A N monovacancy in SnGa₂ZnN₄ in I4̄2m was studied in a hydrogen-like model (on r2SCAN's band mass) (remark: a hydrogen-like estimate), where its defect's donor level by DD-RSH-CAM, below the conduction-band bottom equals 0.01 eV.